Computed values

Ca3PBr3 [P21/m] / r2SCAN+rVV10 / hole mass (along b): 0.46 m_e / hole mass (along a): 4.1 m_e / hole mass (normal to the ab plane): 40 m_e
ScAgAl2 [No. 123] / r²SCAN / reflectance (450 nm): 54 % / reflectance (550 nm): 53 % / reflectance (633 nm): 54 % / reflectance (650 nm): 53 %